Simulation summary

Li₁₀N₃I [P6̄m2]
functional: r²SCAN + SOC
r2SCAN gap with SOC: 1.90 eV